Ru substituting for Si at the (211) twin boundary in C11b MoSi2, Si substitutional site, 1.6 Å off the boundary plane, 1 solute/0.85 nm² by DFT (r2SCAN) (remark: not checked against measurements; may not be fully relaxed; the solute relaxes over 1 Å off that site) -> segregation energy from substitutional solution in the MoSi2 bulk (negative when the solute is bound) -1.87 eV
aqueous [Sc(C5H7O2)(OH)(H2O)3]⁺, octahedral, singlet, ligand bound by 2 carbonyl O; ligand, in any protonation state: acetylacetonate by B3LYP-D4/C-PCM with no outer waters -> Sc–ligand carbonyl O bond length 2.075 Å, Sc–O(hydroxo) bond length 1.934 Å, shortest Sc–O_w bond distance 2.215 Å, d_max(Sc–OH2) 2.253 Å
Ga2O3 in the amorphous state, Ga atom (neighbours O at 1.83, 1.83 and 1.85 Å; H at 1.60 Å; nearest metal Ga at 2.69 Å; 1.6 Å from the defect) at interstitial H (charge -1; as H on metal; nearest metals Ga at 1.6 Å, Ga at 2.0 Å, Ga at 3.1 Å, Ga at 3.6 Å and Ga at 3.6 Å) by r2SCAN ΔSCF (remark: not checked against measurements; a learned potential made the glass; usually not the lowest form at this charge; without the cell's charged background, about 0.2 eV higher per unit of positive charge) -> Ga 2p binding energy relative to the average for gallium in the defect-free film -0.47 eV
Mo(110) (clean), band of the twist of NH2 bonded to two Mo (mixed with the rock of NH2 bonded to two Mo; wag of NH2 bonded to two Mo; the lower in wavenumber of 2 such; one mode per cell) at the reacting site after the step N2H4 → NH2* + NH2* (N2H4 dissociates at its N-N bond), 1.1 nm² per periodic cell by r2SCAN+rVV10 (remark: the product may have lower forms) -> contrib. of named motion to band 36 %
aminated monoclinic HfO2(001) (bridging NH2: 3.8 nm⁻², bridging OH: 3.8 nm⁻²), O atom (bonded to C) of intact adsorbed CO, adsorbed at an areal density of 0.95/nm² by r2SCAN on r2SCAN+rVV10 geometries (remark: the surface is metastable, as it has a lower form; less sure, as electrons probably drifted into a level that the hole pulls down) -> final-state Bader charge of O, including the core-hole charge -0.65 e, Bader electrons gained by the adsorbate upon core-hole creation (overestimates the charge transfer) 0.57
Si4O5N2 in the amorphous state, reaction Si-N + HBr → Si-Br + H-N of one molecule with one Si-N bond, one 1.75 Å Si-N bond singled out for a low TS, attacked Si center bearing 2 O and 2 N, outgoing N attached to 3 Si with its other bonds 115° and 129° from the one that breaks by r2SCAN+rVV10 (remark: not checked against measurements; a learned potential made the glass) -> relative energy ΔE of the reactant complex (free gas + empty glass = 0) -0.43 eV
a-Ga-Zn-O (cation ratio Ga:Zn = 1:5), O atom (bonded to 1 Ga and 2 Zn; 3.24 Å from the defect) at an O vacancy holding one H (charge -1; as H on metal; the missing O was bonded to 4 Zn; nearest metals Zn at 1.6 Å, Zn at 1.7 Å, Zn at 1.7 Å, Zn at 2.2 Å and Zn at 3.5 Å) by HSE06 on r2SCAN geometries (remark: such values missed their lab check; a learned potential made the glass; metals trap two of the electrons, and in HSE06 such forms are almost never as stable as charge +1) -> nuclear quadrupole coupling constant C_Q of ¹⁷O 4.97 MHz
Zn7MgSe8 in No. 216, magnesium-site phosphorus, atomically ordered alloy by DFT (r2SCAN) -> no. of unpaired e⁻ (charge +3) 0.0, no. of unpaired e⁻ (charge +2) 1, no. of unpaired e⁻ (charge +1) 0.0, no. of unpaired e⁻ (charge 0) 1, no. of unpaired e⁻ (charge -1) 0.0, P site-projected magnetic moment inside the PAW augmentation sphere, defect charge +2 0.13 μB
solid Re(Me)4O, molecular crystal, SG C2/c, 2 f.u./primitive cell by rev-vdW-DF2 -> mean distance between bonded rhenium and oxygen atoms 1.721 Å, mean distance between bonded rhenium and carbon atoms 2.118 Å, minimum intermolecular O–H distance 2.65 Å, min. intermol. H-H dist. 2.37 Å, minimum intermolecular C–H distance 3.02 Å, minimum intermolecular Re–O distance 3.82 Å
O vacancy near the amorphous ZrO2/amorphous SiO2 interface, site in the amorphous ZrO2 film, 3.0 Å off interface 2, CN = 4 (Zr) by hybrid DFT (HSE06) (remark: one site in one model; shallow levels aren't counted; a lower structure may be missing) -> equilibrium charge state for E_F = E_VBM of a-ZrO2 2 e, stable charge state at the CBM of amorphous ZrO2 0.00 e
C in No. 227, magnesium in an interstitial position, net charge -2 e by DFT (r2SCAN) -> minimum principal value of the onsite force-constant tensor Φ_ii of the magnesium atom 23.9 eV/Å², intermediate principal value of the onsite force-constant tensor Φ_ii of the magnesium atom 31.5 eV/Å², largest eigenvalue of the on-site force-constant matrix of Mg 44.3 eV/Å²
single Cu adatom at a close-packed step of V(110) by DFT-PBEsol (remark: the same calculation in r2SCAN+rVV10 missed its lab check on barriers) -> energy barrier for adatom hops across the upper terrace 0.225 eV, E_d for hopping along the lower side of the step edge 0.272 eV, E_a for step descent by hopping (initial state at the upper step edge) 0.768 eV, E_ES (hopping), descent saddle relative to terrace saddle 0.692 eV, E_ES (exchange), descent saddle relative to terrace saddle 0.424 eV
amorphous In-Zn oxide (In:Zn = 1:2), O atom (bonded to 1 In and 3 Zn; 2.99 Å from the defect) at an O vacancy (charge 0; the missing O was bonded to 4 Zn; nearest metals Zn at 1.4 Å, Zn at 1.6 Å, Zn at 1.7 Å, Zn at 2.3 Å and Zn at 3.1 Å) by HSE06 on r2SCAN geometries (remark: such values missed their lab check; a learned potential made the glass) -> nuclear quadrupole coupling constant C_Q of ¹⁷O 2.07 MHz
ZrCl4 adsorbed on 4H-SiC(000-1) with monolayer H termination of the top C atoms, molecular adsorption, coverage 1.02 nm⁻² by r2SCAN+rVV10 -> adsorbate charge state from Bader charge analysis (net charge, electron gain negative) -0.01 e, VL shift upon adsorption 0.08 eV
one Mn adatom at the A step of Zn(0001), the step with a square microfacet by transition-state theory on r2SCAN+rVV10 (remark: this method missed its lab check on barriers; the adatom is metastable, as it's lower once it enters or rearranges the surface; only a scale, as the barrier is under 3 kT) -> single-path rate of adatom descent at the step via the hopping mechanism at 400 °C 5.8e+11 s⁻¹
non-crystalline In–Ga–Zn oxide with [In]:[Ga]:[Zn] = 2:3:1, O atom (bonded to 2 Ga and 1 Zn; 3.03 Å from the defect) at an O vacancy with one H 6.0 Å away (charge -1; as H on metal; the missing O was bonded to 1 In and 2 Ga; the metals nearest to the vacant site are In at 2.0 Å, Zn at 2.3 Å, Ga at 2.5 Å, Ga at 3.0 Å and In at 3.1 Å) by DFT (r2SCAN) (remark: not checked against measurements; a learned potential made the glass; it may ionize in a larger cell; metals trap two of the electrons, and in HSE06 such forms are almost never as stable as charge +1; without the cell's charged background, about 0.2 eV higher per unit of positive charge; with the core hole its sign may differ) -> initial-state O 1s core-level shift (CLS) from the mean O binding energy in the defect-free film 0.36 eV, O 1s binding energy shift in the initial-state approximation, relative to the same atom without the defect -0.36 eV